crystal; space group; functional; energy of formation [eV per atom]
Ag₉Ru₁₀Sc₁₀SiZr₅; I4, tetragonal; r2SCAN meta-GGA; -0.53
Pd6HgAl; Fm-3m; r2SCAN meta-GGA; -0.34